{"compound": "ZnGa₂SiO₆", "space_group": "P6̄m2", "method": "PBEsol+D3(BJ)", "calculated band gap [eV]": 0.0}
{"compound": "LuOBr", "space_group": "Pmmn", "system": "lattice fixed to that of ScOBr", "method": "rev-vdW-DF2", "calculated band gap [eV]": 4.2}
{"compound": "Sr₄Li₃Sn", "space_group": "Pmm2", "method": "r2SCAN", "remark": "doubtful: the cell isn't fully relaxed", "calculated band gap [eV]": 0.0}
{"compound": "CdAl₄P₄Te", "space_group": "R3m", "system": "lattice fixed to that of CdAl₄P₄Se", "method": "r2SCAN", "calculated band gap [eV]": 0.4}